Calculated properties

Within GGA-PBEsol, the band of the Si-O stretch of OH bonded to Hf and Si (one mode per cell) at the reacting site before the step O-H* + (O)2HfCl2* → (O)3HfCl* + HCl (earlier: HfCl4 binds at O-H and loses Cl as HCl, then the grafted group loses Cl as HCl to another O-H) on amorphous SiO2 with 4.1 OH per nm² (1.5 nm² cell) (remark: not checked against measurements; one small patch, and a learned potential made the glass) is found to have an absolute IR intensity A per cell (E-field perpendicular to the surface) of 36 km/mol.